Simulation summary

crystal & space group & case & method & remark & result \\
\hline
MnZnF4 & P21/c & - & DFT-PBEsol & not the ground state & B$_0$ 103 GPa \\
trigonal AuAgCuIn & P3m1 & (11-20) surface plane, 4.5-Å-thick slab & r2SCAN+SOC & doubtful: it includes the strain energy of another functional's geometry & specific surface energy 0.82 J m-2 \\